{"compound": "Rh₂Pt", "space_group": "Pnma", "method": "BLYP", "density of states N(E) averaged over approximately EF ± 0.4 eV [states/eV per atom]": 1.585}
{"compound": "TaNbRh₆", "space_group": "P4/mmm", "method": "LDA", "density of states N(E) averaged over approximately EF ± 0.4 eV [states/eV per atom]": 0.633}
{"compound": "YNi3Ga2", "space_group": "P6/mmm", "method": "r2SCAN+rVV10", "density of states N(E) averaged over approximately EF ± 0.4 eV [states/eV per atom]": 0.514}
{"compound": "Pt₃In₂", "space_group": "P6₃/mmc", "system": "Pt-site Y, sublattice concentration 1/24", "method": "r²SCAN", "density of states N(E) averaged over approximately EF ± 0.4 eV [states/eV per atom]": 0.265}
{"compound": "Pt₃CuNiAl₃", "space_group": "I4mm", "method": "SOGGA11", "density of states N(E) averaged over approximately EF ± 0.4 eV [states/eV per atom]": 0.457}
{"compound": "RhAu₂Bi₄", "space_group": "C2/m", "system": "neutral Bi-site vacancy (site 1 of 3), 28 atoms/cell", "method": "BLYP", "density of states N(E) averaged over approximately EF ± 0.4 eV [states/eV per atom]": 0.536}
{"compound": "Ni₅InTe", "space_group": "P4/mmm", "method": "rev-vdW-DF2", "density of states N(E) averaged over approximately EF ± 0.4 eV [states/eV per atom]": 0.619}
{"compound": "Nb3ZnMgIn", "space_group": "I4/mmm", "method": "MGGAC", "density of states N(E) averaged over approximately EF ± 0.4 eV [states/eV per atom]": 0.434}
{"compound": "HfAuAg", "space_group": "P4/nmm", "system": "Au-site Ga, sublattice concentration 1/8", "method": "MS-B86bl", "density of states N(E) averaged over approximately EF ± 0.4 eV [states/eV per atom]": 0.416}
{"compound": "Ir₅Sn₇", "space_group": "I4mm", "system": "Ir-site Pt (9-fold site), sublattice concentration 1/15", "method": "PBEsol", "density of states N(E) averaged over approximately EF ± 0.4 eV [states/eV per atom]": 0.363}
{"compound": "SrMg₆Zn₄", "space_group": "P-6m2", "method": "rev-vdW-DF2", "density of states N(E) averaged over approximately EF ± 0.4 eV [states/eV per atom]": 0.384}
{"compound": "Pt5SbSi", "space_group": "P4/mmm", "method": "r2SCAN+rVV10+SOC", "density of states N(E) averaged over approximately EF ± 0.4 eV [states/eV per atom]": 0.413}
{"compound": "VNi₂Si₃", "space_group": "P-4m2", "system": "vanadium-site Nb, sublattice concentration 1/4", "method": "r²SCAN", "density of states N(E) averaged over approximately EF ± 0.4 eV [states/eV per atom]": 0.551}
{"compound": "TiMo₂RuN₄", "space_group": "P-3m1", "system": "N-site S (next to 3 Mo and 3 Ru), sublattice concentration 1/16", "method": "PBEsol", "density of states N(E) averaged over approximately EF ± 0.4 eV [states/eV per atom]": 0.600}
{"compound": "Zr₂Ti₂VC₅", "space_group": "R-3m", "method": "SOGGA", "density of states N(E) averaged over approximately EF ± 0.4 eV [states/eV per atom]": 0.266}
{"compound": "Y₆CSe₅", "space_group": "C2/m", "method": "r²SCAN", "density of states N(E) averaged over approximately EF ± 0.4 eV [states/eV per atom]": 0.398}